Formula & Space group & System & Functional & Remark & Result \\
\hline
half-Heusler RuSbZr & - & (110) face, 6.6 Å thick layer & HSE06 & - & mean density of states in a window of roughly ±0.2 eV centred on EF 0.663 states/eV per atom \\
La2Cu2Ga & P4/mbm & - & GGA-PBEsol & - & mean density of states in a window of roughly ±0.2 eV centred on EF 0.732 states/eV per atom; GH 20.39 GPa; Hill Young's modulus EH 55.42 GPa; elastic modulus C11 74.16 GPa; elastic modulus C12 56.42 GPa; elastic modulus C13 60.53 GPa \\
tetragonal Ni3Si & No. 139 & (100) face, 8.7 Å thick layer & r²SCAN & - & mean density of states in a window of roughly ±0.2 eV centred on EF 1.048 states/eV per atom \\
Ti2GaGe3 & - & (010) film, about 11 Å thick (on the ordered crystal's own axes) & r²SCAN & - & mean density of states in a window of roughly ±0.2 eV centred on EF 0.600 states/eV per atom \\
rhombohedral P4Sn3 & No. 166 & - & GAM & - & mean density of states in a window of roughly ±0.2 eV centred on EF 0.191 states/eV per atom \\
monoclinic CuGa2Sc2 & No. 12 & - & HSE06 & - & mean density of states in a window of roughly ±0.2 eV centred on EF 0.372 states/eV per atom \\
orthorhombic Co3Si & No. 63 & (010) face, 11.0 Å thick layer & BEEF-vdW & - & mean density of states in a window of roughly ±0.2 eV centred on EF 0.902 states/eV per atom; spin polarization ratio near the Fermi energy -39.15 %; highest spin moment of any atom 1.768 Bohr magnetons \\
La4Cu2O & I4/mmm & (100) surface, 4.9 Å film & BLYP & - & mean density of states in a window of roughly ±0.2 eV centred on EF 1.230 states/eV per atom \\
orthorhombic Al5Co2Ni2Ru & No. 38 & (010) face, 6.0 Å thick layer & r²SCAN & - & mean density of states in a window of roughly ±0.2 eV centred on EF 0.555 states/eV per atom; spin polarization ratio near the Fermi energy -18.56 %; highest spin moment of any atom 1.159 Bohr magnetons \\
tetragonal PtTi2 & No. 139 & (100) face, 9.4 Å thick layer & r2SCAN+SOC & - & mean density of states in a window of roughly ±0.2 eV centred on EF 0.814 states/eV per atom \\
hexagonal NbSi2 & - & - & LDA & - & mean density of states in a window of roughly ±0.2 eV centred on EF 0.379 states/eV per atom \\
Au2Si2Yb & - & (100) slab, approximately 11 Å thick, with Ag on the outermost Au sites & GGA-PBEsol & doubtful & mean density of states in a window of roughly ±0.2 eV centred on EF 1.585 states/eV per atom \\
tetragonal MgTi2Zr3 & No. 123 & (110) face, 8.5 Å thick layer & HSE06 & - & mean density of states in a window of roughly ±0.2 eV centred on EF 0.995 states/eV per atom \\
Ti6TaIn5 & Cmmm & (010) surface, 6.6 Å film & r²SCAN & - & mean density of states in a window of roughly ±0.2 eV centred on EF 1.422 states/eV per atom \\
MgIrRhAl & F-43m & (110) surface, 6.4 Å film & GGA-PBEsol & doubtful & mean density of states in a window of roughly ±0.2 eV centred on EF 0.713 states/eV per atom \\
hexagonal NSc2 & No. 186 & - & r2SCAN+D3(BJ) & - & mean density of states in a window of roughly ±0.2 eV centred on EF 0.693 states/eV per atom \\
AlGa2Pd2 & - & (10-10) slab, with a thickness of about 11 Å, orientation given in the ordered crystal's own axes & GGA-PBEsol & - & mean density of states in a window of roughly ±0.2 eV centred on EF 0.395 states/eV per atom \\
tetragonal Au2InPd & No. 119 & (100) face, 4.1 Å thick layer & GGA-PBEsol & - & mean density of states in a window of roughly ±0.2 eV centred on EF 0.490 states/eV per atom \\
tetragonal IPdTe & No. 131 & (001) face, 5.6 Å thick layer & HSE12 & - & mean density of states in a window of roughly ±0.2 eV centred on EF 0.527 states/eV per atom \\
As2SSc3 & - & (010) slab, approximately 8 Å thick, with La on the outermost Sc sites & GGA-PBEsol & - & mean density of states in a window of roughly ±0.2 eV centred on EF 0.467 states/eV per atom \\
tetragonal AgInLa4 & No. 123 & (110) face, 11.1 Å thick layer & LDA & - & mean density of states in a window of roughly ±0.2 eV centred on EF 1.371 states/eV per atom \\
tetragonal Ru4VZr5 & No. 123 & (110) face, 4.6 Å thick layer & HISS & not the ground state; doubtful & mean density of states in a window of roughly ±0.2 eV centred on EF 0.597 states/eV per atom \\
tetragonal Al5MgSc4 & No. 123 & (110) face, 4.5 Å thick layer & LDA & - & mean density of states in a window of roughly ±0.2 eV centred on EF 1.049 states/eV per atom \\
tetragonal LaNi4Si2 & No. 140 & (101) face, 5.1 Å thick layer & GGA-PBEsol & - & mean density of states in a window of roughly ±0.2 eV centred on EF 0.769 states/eV per atom \\
monoclinic Hf3S6Te4Zr2 & No. 8 & isolated sheet, 1-layer slab & rVV10 & doubtful: the k-mesh, or the interpolation on it, may be too coarse & mean density of states in a window of roughly ±0.2 eV centred on EF 0.139 states/eV per atom \\
orthorhombic BCoNi & No. 43 & (010) face, 4.6 Å thick layer & LDA & - & mean density of states in a window of roughly ±0.2 eV centred on EF 1.024 states/eV per atom; spin polarization ratio near the Fermi energy -38.89 %; highest spin moment of any atom 0.655 Bohr magnetons \\
monoclinic Mn2S4V & No. 12 & (001) face, 10.4 Å thick layer & GGA-PBEsol & - & mean density of states in a window of roughly ±0.2 eV centred on EF 0.739 states/eV per atom; spin polarization ratio near the Fermi energy -9.82 %; highest spin moment of any atom 2.625 Bohr magnetons \\
tetragonal MnPt2Zr & No. 139 & (100) face, 12.0 Å thick layer & LDA & - & mean density of states in a window of roughly ±0.2 eV centred on EF 0.925 states/eV per atom; spin polarization ratio near the Fermi energy -35.76 %; highest spin moment of any atom 4.022 Bohr magnetons \\
SrPd2Al & Pmmn & (100) surface, 8.6 Å film & HSE06 & - & mean density of states in a window of roughly ±0.2 eV centred on EF 0.306 states/eV per atom \\
hexagonal GePdTi & No. 187 & (11-20) face, 6.4 Å thick layer & GGA-PBEsol & - & mean density of states in a window of roughly ±0.2 eV centred on EF 0.860 states/eV per atom \\
hexagonal Cu2Ta & No. 191 & (11-20) face, 6.3 Å thick layer & r2SCAN+SOC & - & mean density of states in a window of roughly ±0.2 eV centred on EF 0.844 states/eV per atom \\
La4SnSe3 & I4/mmm & - & optPBE-vdW & - & mean density of states in a window of roughly ±0.2 eV centred on EF 0.495 states/eV per atom \\